Computed values

With r²SCAN+rVV10, we obtain for an N atom (bonded to 2 C and Zr) of intact adsorbed ZrCp(NMe2)3 on amorphous Al₂O₃ with a surface OH density of 7.2 nm⁻² (coverage = 0.45/nm2) (remark: one small patch, and a learned potential made the glass; the surface is metastable, as it has a lower form; at best metastable, as a reacted form is lower; a bond of the surface opens) a min. N-C bond distance of 1.44 Å, a length of the longest nitrogen–carbon bond of 1.46 Å, a N–Zr bond length of 2.04 Å and a height relative to the topmost heavy atom of the surface before adsorption of 3.1 Å.
Calculations on an N atom (in C9H24HfN3; bonded to 2 C and Hf, and to Mo of the surface) of reacted Hf(NEtMe)4 (split into C9H24HfN3 (on Mo and O) and C3H8N (on Mo)) on Mo(110), with half a layer of O in threefold hollows (2×1) (coverage 0.55 per nm²) with r²SCAN+rVV10 (remark: other products may be lower) yield a min. N-C bond distance of 1.47 Å, a length of the longest nitrogen–carbon bond of 1.49 Å, a N–Hf bond length of 2.18 Å, a length of the N-Mo bond to the substrate of 2.44 Å and a height relative to the topmost heavy atom of the surface before adsorption of 1.5 Å.
With r²SCAN+rVV10, we obtain for an N atom (bonded to 2 C and Hf, and to Zr of the surface; one of 2 alike) of intact adsorbed Hf(NEtMe)4 on ZrO₂(1̄11) (monoclinic, hydroxylated, bridging OH at 4.5 nm⁻²) (coverage = 0.75/nm2) (remark: at best metastable, as a reacted form is lower; a bond of the surface opens) a min. N-C bond distance of 1.48 Å, a length of the longest nitrogen–carbon bond of 1.49 Å, a N–Hf bond length of 2.36 Å, a length of the N-Zr bond to the substrate of 2.41 Å and a height relative to the topmost heavy atom of the surface before adsorption of 1.3 Å.
Calculations on an N atom (in C6H18N3Sn; bonded to 2 C and Sn; one of 3 alike) of the adsorbed product of the step Si-H* + Sn(NMe2)4 → Si-Sn(NMe2)3* + HNMe2 on (100)-oriented Si₀.₅Ge₀.₅ in the 2×1 dimer reconstruction with one chemisorbed H at every dimer atom (coverage = 0.82/nm2) with r²SCAN+rVV10 (remark: one random arrangement of the alloy; the product may have lower forms) yield a min. N-C bond distance of 1.44 Å, a length of the longest nitrogen–carbon bond of 1.45 Å, a N–Sn bond length of 2.05 Å and a height relative to the topmost heavy atom of the surface before adsorption of 3.0 Å.
Calculations on an N atom (bonded to 2 C and Mo, and to Cu of the surface; one of 2 alike) of intact adsorbed Mo(NtBu)2(NMe2)2 on bare Cu(111) slab (coverage = 0.67/nm2) with r²SCAN+rVV10 yield a min. N-C bond distance of 1.46 Å, a length of the longest nitrogen–carbon bond of 1.47 Å, a N–Mo bond length of 2.07 Å, a length of the N-Cu bond to the substrate of 2.09 Å and a height relative to the topmost heavy atom of the surface before adsorption of 2.3 Å.